Simulation summary

| Formula | Symmetry | Case | Theory | Remark | Result |
|---|---|---|---|---|---|
| CH2NCH adsorbate on a Ni/Si-terminated NiSi(010) slab (bulk axes b < a < c) | - | - | rev-vdW-DF2 | - | q_ads (Bader) -1.76 e; adsorption-induced work function change at a coverage of one adsorbate per 1.16 nm² -0.41 eV; highest harmonic vibrational frequency of the adsorbate 3006 1/cm |
| Σ27 (115)[1-10] symmetric tilt grain boundary in CsCl-type IrAl | - | - | RPBE | not checked against measurements | GB energy 1.212 J/m2 |
| AlH(CH3)2F* dissociation into Al(CH3)2F* and H* on Al-terminated RuAl(100) with 13.0 preadsorbed F atoms per nm² | - | lateral cell area: 1.07 nm² | harmonic transition-state theory on rev-vdW-DF2 | this method missed its lab check on clean surfaces' barriers; the surface itself rearranges; the layer rearranges into a higher form than its reference, and a lower one may exist; no saddle, and the path may rise further | log10 kf(200 °C) in s⁻¹ 6.6; log10 kf(300 °C) in s⁻¹ 7.8; log10 kf(400 °C) in s⁻¹ 8.6 |
| Ru(0001) (clean surface) | - | reaction BuCN → C5H8N* + H* (by C-H scission; BuCN = pentanenitrile), slab cell with a surface area of 1.01 nm² | rev-vdW-DF2//r²SCAN+rVV10 | not checked against measurements | reaction energy from the separated reactants to the adsorbed products -1.96 eV |
| amorphous multicomponent oxide with In, Ga and Zn cations in a mole ratio of 1:3:2 | - | O atom (bonded to 1 In and 3 Zn; 3.07 Å from the defect) at an O vacancy holding one H (charge -1; as H on metal; the missing O was bonded to 2 Ga and 1 Zn; nearest metals Zn at 1.9 Å, Ga at 2.0 Å, Ga at 2.7 Å, Ga at 3.2 Å and In at 3.4 Å) | LAK on r²SCAN geometries | such values missed their lab check; a learned potential made the glass; metals trap two of the electrons, and in HSE06 such forms are almost never as stable as charge +1 | ¹⁷O quadrupolar coupling constant C_Q 1.85 MHz |
| α-cristobalite SiO2(101) with 4.9 single silanols per nm² | - | Mo atom (in Cl3HMoS; bonded to 3 Cl and S, and to O of the surface) of the adsorbed product of the step O-MoCl4* + H2S → O-MoCl3(SH)* + HCl (earlier: MoCl5 binds at O-H and loses Cl as HCl), coverage 0.61 per nm² | r²SCAN ΔSCF on r²SCAN+rVV10 geometries | not checked against measurements; the product may have lower forms; about the mean of a spin-split line; functionals disagree widely; less sure for a transition metal in a compound | initial-state part of the Mo 3d5/2 shift (relative to Mo bonded to 6 C in gaseous hexacarbonylmolybdenum) 3.94 eV |
| monoclinic zirconium oxide | No. 14 | Zr vacancy, μ_tot(q = -2) = 0 μB, μ_tot(q = -3) = 1 μB, q = -3 in a metastable atomic configuration | DD-r²SCAN | one charge is never the lowest (negative U); one vibration describes it poorly; the host also self-traps holes; such barriers missed their lab check, and real ones can be far lower | Eb,p (classical, CC diagram, q = -3 before capture) 0.42 eV |
| Cr(CO)6/TiN(100) adsorption system with a bare substrate | - | intact molecule, surface coverage 0.86 nm^-2 | r²SCAN+rVV10 | this method missed its lab check | adsorption energy (negative if bound) -1.76 eV |
| mono-H-terminated Si(100)-(2×1) (one H bonded to each dimer atom) | - | etch step H2O2(g) → H2O (near the surface, with no covalent bond to it) + O (on its neighbour Si and a further Si), with the surface's Si-Si parted (the first reaction of H2O2 near the Ge-Si back bond of (*Si)2(*SiH)GeH; Ge in place of the reacting Si atom), A = 1.18 nm² per surface cell | HSE06-D3(BJ)//r²SCAN+rVV10 | r2SCAN+rVV10 missed its lab check on barriers; another bond may react more easily | E(TS) − E(adsorbed state) 1.18 eV; ΔETS (relative to the separated reactants) 0.92 eV; energy barrier for the back reaction 5.72 eV; maximum energy climb along the reaction path, from any state to a later one 1.18 eV |
| gas-phase reaction Y(tBu)Cl2 → YCl2 + tBu | - | - | r²SCAN-D4//PBE0-D3(BJ) | not checked against measurements | bond strength as the dissociation enthalpy at T = 298 K 224.1 kJ mol⁻¹ |
| Au3Cd | Pm-3m | r2SCAN structure | r²SCAN + Boltzmann transport with a constant mean free path | not checked against measurements | transverse orbital magnetoresistance ratio averaged over three axes for field times mean free path of 100 T nm 2.4 %; transverse orbital magnetoresistance ratio averaged over three axes for field times mean free path of 1000 T nm 42 %; longitudinal orbital MR (three-axis average, field × mean free path = 100 T nm) 1.3 %; longitudinal orbital MR (three-axis average, field × mean free path = 1000 T nm) 17 % |
| wurtzite indium(III) nitride | No. 186 | C interstitial defect | DD-RSH-CAM + a hydrogenic model with r²SCAN's band mass | an unsure finite-size correction; a lower state may be missing; this method missed its lab check | (0/+1) charge transition level above the VBM 0.68 eV; (0/+1) charge transition level below the CBM 0.00 eV |
| Al:HfO2 in the antipolar Pbca phase, 6.25 cation% Al, with compensating V_O on 1.56% of O sites | - | in-plane lattice fixed to the polar phase's (001) plane at +2% biaxial strain, most stable orientation of this phase, one Hf30Al2O63 special quasirandom structure | HSE06 on r²SCAN+rVV10 geometries | not checked against measurements | calculated band gap (counting any defect levels) 5.39 eV |
| O_i in an m-HfO2(010) stack with TiN(001) electrodes on both sides | - | in m-HfO2, 4.1 Å from the electrode surface plane at interface 1, areal density 9.4×10¹³ cm⁻² | hybrid DFT (HSE06) | one site in one model; includes another atom's leaving its site | change in the electrode's Bader electron count caused by the defect -0.90; O–Hf bond length, the shortest bond of the O atom 1.92 Å; Bader charge on O -1.26 e |
| interstitial N at the metastable form of the coincidence interface of C54 TiSi2(001) with N-terminated wurtzite AlN(000-1) | - | a single solute atom per 0.79 nm², 4:9 in-plane cell ratio, misoriented by 0.1°, AlN strained 2.5%/1.9%, shortest axis taken as a and longest as c | DFT (r2SCAN) | not checked against measurements; an idealized interface, with no sites tried inside the AlN; the clean interface may be only metastable | segregation energy at the most stable site, relative to an interstitial site in bulk TiSi2 (negative = favourable) -2.60 eV |
| gas-phase reaction BMe2(NEt2) → BMe(NEt2) + Me | - | - | a collision-limit estimate on CCSD(T)//PBE0-D3(BJ) | not checked against measurements | log₁₀ of the upper-bound high-pressure-limit rate coefficient in s⁻¹ at 200 °C -27.9; log₁₀ of the upper-bound high-pressure-limit rate coefficient in s⁻¹ at 300 °C -19.7; log₁₀ of the upper-bound high-pressure-limit rate coefficient in s⁻¹ at 400 °C -14.0 |